DFT (PBE) gives TaNb3C4 (C2/m, monoclinic) (lattice fixed to that of TaNb3N4) a density of states within about 0.2 eV of the Fermi level of 0.343 states/eV per atom.

DFT (PBEsol) gives TaNbN2 (Pmmn, orthorhombic) a density of states within about 0.4 eV of the Fermi level of 0.183 states/eV per atom and an energy relative to the Pmma order of -0.463 meV/atom.

In the lab, CdS (P63mc) shows a hole mass of 0.8 m_e (density-of-states). DFT (PBEsol) gives wurtzite CdS a hole mass (harmonic mean over directions) of 0.325 m_e.

B3LYP+D3(BJ)-ATM predicts that cubic perovskite YAlO3 has a calculated smallest direct gap of 5.481 eV.

DFT (PBE) gives Ti5SiN8 (F-43m, cubic) a mean electron effective mass of 0.26 m_e.

PET-OMat-S+D3(BJ) (machine-learned potential) predicts that Cd4Te3Se (P-43m) (remark: without LO-TO splitting) has a highest zone-center phonon frequency of 167 cm-1.

revPBE gives cubic perovskite BaRuO3 (Pm-3m) (+2% uniaxial strain along [111], other dimensions held) a spin polarisation near the Fermi level of -2.97 %.

HSE06@PBE predicts that GeSi9 (Cm, monoclinic) (at a pressure of 3 GPa) has a calculated band gap of 1.06 eV.

DFT (PBEsol) predicts that Si2As2O (Cmc21, orthorhombic) (biaxially strained by -0.75% in the (100) plane) has a mean electron effective mass of 0.37 m_e.

PET-MAD-S 1.6 (machine-learned potential) predicts that Cd6Se5Te (Cm, monoclinic) (biaxially strained by +1.6% in the (100) plane) has a volume of 30.3 Å³/atom.

PET-OMat-S (machine-learned potential) gives zinc-blende SnC (F-43m) a bulk modulus of 119 GPa.

SevenNet-0 (machine-learned potential) predicts that Au3CuSn4 (C2/m, monoclinic) has a volume of 22.7 Å³/atom.